Calculated properties

LAK on r2SCAN geometries run on amorphous In-Ga-Zn-O (In:Ga:Zn = 1:3:2), O atom (bonded to 2 Ga and 2 Zn; 3.21 Å from the defect) at an O vacancy (charge 0; the missing O was bonded to 1 In, 1 Ga and 2 Zn; nearest metals Ga at 1.4 Å, Zn at 1.4 Å, In at 2.5 Å, Zn at 2.7 Å and Zn at 3.4 Å) (remark: such values missed their lab check; a learned potential made the glass) finished: ¹⁷O QCC (C_Q) = -2.51 MHz
r2SCAN+rVV10 run on Hf0.5Zr0.5O2 in space group Pca2₁ (No. 29), (111) film at +2% biaxial strain, one quasi-random Hf16Zr16O64 cell, uniform polarization reversal with oxygen crossing the cation planes, through Pbcm (remark: this method missed its lab check; real films switch at far lower fields) finished: homogeneous-switching coercive field from the path's steepest slope, forward = 16.0 MV/cm, intrinsic coercive field from the maximum slope of the switching path, backward = 16.2 MV/cm
r2SCAN + T-matrix and Boltzmann transport run on Si, substitutional Ga atom, charge -1, no free-carrier scattering, 1e20 defects/cm³ (remark: this method missed its lab check on dopants that give free carriers) finished: LTC at room temperature with a 20 nm boundary MFP = 14.0 W/m-K, LTC at room temperature with a 100 nm boundary MFP = 28.4 W/m-K, LTC at room temperature with a 1000 nm boundary MFP = 48.5 W/m-K
HSE06 on r2SCAN geometries run on amorphous In-Ga-Zn-O (In:Ga:Zn = 10:1:1), Zn atom (bonded to 4 O at 1.98 to 2.15 Å), defect-free, quenched sample 1 (remark: such values missed their lab check; a learned potential made the glass) finished: C_Q (e²qQ/h) of ⁶⁷Zn = 24.8 MHz
r2SCAN-D4//ωB97X-D3(BJ) run on gas-phase dissociative ionization e⁻ + SiF3(NEtMe) → SiF3⁺ + NEtMe + 2 e⁻ (remark: not checked against measurements) finished: 0 K thermochemical threshold energy = 13.40 eV
r2SCAN+rVV10 run on bare Cu(111), inhibitor layer of benzenethiol (bound by PhSH → C6H5S* + ½ H2), 1.48 nm² cell (remark: this method missed its lab check on layers' densities and losses) finished: reaction energy per added molecule from 4 to 4.7 per nm² = -1.20 eV
RPBE run on a single Cu adatom on bare ZrN(100), unreacted with the surface (remark: the same calculation in r2SCAN+rVV10 missed its lab check) finished: adatom binding energy Eb, free-atom reference (positive = bound) = 1.80 eV
RPBE on rescaled r2SCAN geometries run on MoSi2 (space group I4/mmm, tetragonal), isolated 0.23 nm thick (110) slab, 1 atomic layer, 300 K, current along [1-10] (remark: not checked against measurements) finished: ballistic-limit G/W (chemical potential shift Δμ = -0.2 eV) = 4.43 G₀/nm, ballistic-limit G/W (chemical potential shift Δμ = -0.1 eV) = 4.83 G₀/nm, ballistic-limit G/W (chemical potential shift Δμ = +0.1 eV) = 5.31 G₀/nm, ballistic-limit G/W (chemical potential shift Δμ = +0.2 eV) = 5.11 G₀/nm